Calculated properties

- ordered NbTe0.5S0.5Se, 2D sheet: DFT (PBE) (remark: doubtful: it includes the strain energy of another functional's geometry) enthalpy of mixing from the two-dimensional end members NbSSe and NbTeSe of the same structure type -10.73 meV atom⁻¹